Computed values

TiNbMo2Al12 (space group I4/mmm), neutral Mo-on-Al antisite (next to 8 Al, 2 Nb and 2 Ti), 32-atom cell, from the pure elements / PET-MAD-S 1.6 (machine-learned potential) / formation energy E<sub>f</sub> 1.6 eV